First-principles data

| crystal | space group | method | result |
|---|---|---|---|
| Sc3Zr3MnAs2 | P31m | HSE12s | D(E) averaged from about 0.4 eV below to about 0.4 eV above EF 0.941 states/eV per atom |
| InGa2As2Sb | Imm2 | PET-MAD-S 1.6 (machine-learned potential) | ΔEf -0.32 eV/atom |